reaction Ru(Me-amd)2(CO)2* → Ru(CH3NC(CH3)NCH2)(Me-amd)(CO)2* + H* on Ru(10-15) precovered with 5.9 CO per nm², 1.69 nm² cell, Me-amd: N,N'-dimethylacetamidinate; r²SCAN+rVV10//rev-vdW-DF2 (remark: the same calculation in rev-vdW-DF2 missed its lab check on clean surfaces' barriers; it binds differently on the clean surface); difference in gas-referenced transition-state energy between the covered and clean surfaces (covered − clean): 0.40 eV
CH₃CH(CH₃)OH* → CH₃C(CH₃)OH* + H* on Rh(111) at an hfac precoverage of 1.3 nm⁻², 1.57 nm² cell, hfac: hexafluoroacetylacetonate; RPBE//rev-vdW-DF2 (remark: the clean surface's cell may differ in width); difference in gas-referenced transition-state energy between the covered and clean surfaces (covered − clean): -0.09 eV
ALD surface step H₂* + Cl* → HCl* + H* on Ir(111) with 7.8 nm⁻² of preadsorbed Cl, A = 1.03 nm²; r²SCAN+rVV10//rev-vdW-DF2 (remark: the same calculation in rev-vdW-DF2 missed its lab check on clean surfaces' barriers; the layer rearranges into a higher form than its reference, and a lower one may exist; the search may have missed a lower arrangement of the layer; it binds differently on the clean surface; the clean surface's value is doubtful); difference in gas-referenced transition-state energy between the covered and clean surfaces (covered − clean): 0.90 eV
the reaction TiI4* → TiI3* + I* on Al-terminated Al3Ti(110) precovered with 5.7 C2H5 per nm², 1.4 nm² cell; RPBE//rev-vdW-DF2 (remark: the saddle has no imaginary mode on a rigid slab; the program warned about an electronic state; the layer rearranges into a higher form than its reference, and a lower one may exist; it binds differently on the clean surface); difference in gas-referenced transition-state energy between the covered and clean surfaces (covered − clean): 3.26 eV